Relaxed structures from a DFT study of these cases:
- bulk polar (Pca21) HfO2; stress-free
- bulk hcp Ru; stress-free
- a shorted capacitor of polar (Pca21) HfO2 (111) between Ru(0001) electrodes; 6 cation planes thick, hcp Ru strained to fit the film, abrupt single-domain model

They can include metastable forms, forms that only their symmetry keeps from distorting, and reference structures, such as a clean host or a free molecule. Many lattices were held, and may come from another functional. Learned potentials proposed many of the starting structures, and made any amorphous part.

A periodic stack of film and electrode (24 Hf, 47 O and 42 Ru atoms), relaxed in r2SCAN+rVV10 with its third lattice vector free:
113
Lattice="-3.4706 6.1986 0 -7.2375 0 0 1.1012 -1.0679 30.688" pbc="T T T"
Hf -8.89 3.206 0.131
O -3.494 1.978 0.481
O -6.88 2.916 0.947
O -8.982 5.375 0.914
O -0.627 0.412 1.695
O -4.554 3.741 1.898
O -3.309 -0.01 2.048
O -1.829 3.202 2.246
Hf -3.531 2.035 2.71
O -5.444 1.158 2.784
Hf -7.242 2.089 2.837
Hf -8.609 5.256 2.945
Hf -5.119 5.322 3.036
O -6.896 4.085 3.475
O -1.736 1.218 3.79
O -3.177 5.07 3.859
O -4.075 2.541 4.613
O -8.02 5.812 4.917
O -6.797 2.101 5.027
O -5.301 5.313 5.181
O -8.917 3.274 5.681
Hf -6.97 4.119 5.665
Hf -3.479 4.204 5.781
Hf -1.376 1.162 5.864
Hf -5.116 1.245 5.969
O -6.899 -0.004 6.411
O -5.194 3.332 6.727
O -3.176 0.992 6.797
O -7.537 4.63 7.567
O -8.026 1.73 7.844
O -3.025 4.209 7.969
O -5.3 1.228 8.113
Hf -6.979 0.043 8.63
O -5.15 5.385 8.6
Hf -3.504 0.082 8.703
Hf -4.862 3.298 8.804
Hf -8.566 3.369 8.898
O -3.125 2.091 9.335
O -6.64 3.092 9.734
O -8.687 5.458 9.689
O -0.286 0.539 10.534
O -3.065 0.067 10.833
O -4.269 3.81 10.792
O -8.771 3.339 11.021
Hf -3.195 2.083 11.378
O -5.104 1.363 11.691
Hf -7.007 2.219 11.682
Hf -8.356 5.35 11.818
Hf -4.865 5.447 11.912
O -6.599 4.203 12.304
O -1.589 1.348 12.53
O -2.953 5.149 12.696
O -4.274 -0.196 13.698
O -6.655 2.056 13.755
O -5.081 5.52 14.016
O -8.655 3.52 14.101
Hf -1.184 1.342 14.646
Hf -6.823 4.296 14.578
Hf -3.227 4.24 14.737
Hf -5.053 1.269 14.85
O -3.114 1.934 14.937
O -5.048 3.346 15.113
O -6.752 0.054 15.323
Ru -3.092 1.593 17.202
Ru -7.246 5.123 17.242
Ru -1.132 -0.165 17.307
Ru -5.851 0.608 17.279
Ru -7.803 2.499 17.271
Ru -5.185 3.388 17.256
Ru -2.52 4.236 17.37
Ru -2.685 0.1 19.291
Ru -4.711 1.87 19.296
Ru -2.1 2.747 19.344
Ru -6.728 3.658 19.33
Ru -7.325 1.003 19.358
Ru -4.128 4.523 19.352
Ru -8.738 5.414 19.402
Ru -1.144 -0.19 21.439
Ru -5.765 0.713 21.442
Ru -3.168 1.584 21.427
Ru -7.793 2.486 21.443
Ru -5.184 3.35 21.443
Ru -2.585 4.233 21.45
Ru -7.195 5.123 21.45
Ru -5.295 -0.793 23.585
Ru -2.67 0.101 23.565
Ru -7.324 0.987 23.58
Ru -4.708 1.871 23.573
Ru -2.096 2.767 23.593
Ru -6.738 3.629 23.594
Ru -4.118 4.53 23.602
Ru -1.141 -0.195 25.725
Ru -5.769 0.706 25.668
Ru -3.161 1.586 25.669
Ru -7.812 2.449 25.723
Ru -5.159 3.343 25.702
Ru -7.193 5.134 25.675
Ru -2.576 4.244 25.752
Ru -5.189 -0.695 27.726
Ru -2.662 0.072 27.706
Ru -0.064 0.925 27.742
Ru -4.671 1.87 27.68
Ru -6.705 3.617 27.68
Ru -2.146 2.746 27.792
Ru -4.192 4.498 27.812
O -6.694 3.372 29.654
O 0.028 0.532 29.797
O -4.499 0.009 29.874
O -2.182 3.082 29.921
O -4.35 4.226 30.275
Hf -4.047 2.095 30.548
Hf -2.41 5.084 30.515
Hf -6.206 5.111 30.592
